Simulation summary

When V2TaSn (Cmcm) is calculated with GGA-PBEsol, the bulk modulus is 173 GPa. When Ti2RhPtZn2 (P-6m2) is calculated with PET-OMat-S (machine-learned potential), the bulk modulus is 151 GPa.